Simulation summary

At the HSE06 (relaxed in HSE06) + transition-state theory with r2SCAN prefactors level, an O vacancy holding one H in amorphous InGaZnO4 of low density (5.24 g/cm³) (mean over sites) (remark: a learned potential made the glass; not checked against measurements) shows a lg(k/s⁻¹) for the lowest-barrier H jump from metal to metal at 100 °C in charge state +1 of -4.2, a lg(k/s⁻¹) for the lowest-barrier H jump from metal to metal at 250 °C in charge state +1 of 0.9 and a lg(k/s⁻¹) for the lowest-barrier H jump from metal to metal at 400 °C in charge state +1 of 3.6.
At the HISS + transition-state theory with r2SCAN prefactors level, hydrogen interstitial (H_i) in amorphous In-Ga oxide with In:Ga = 1:5 (mean over sites) (remark: a learned potential made the glass; not checked against measurements; a larger cell would probably lower r2SCAN's barrier at some sites) shows a log₁₀ Γ (Γ in s⁻¹), minimum-barrier hop from metal-bonded H to hydroxyl, charge -1, T = 100 °C of -4.7, a log₁₀ Γ (Γ in s⁻¹), minimum-barrier hop from metal-bonded H to hydroxyl, charge -1, T = 250 °C of 0.5 and a log₁₀ Γ (Γ in s⁻¹), minimum-barrier hop from metal-bonded H to hydroxyl, charge -1, T = 400 °C of 3.5.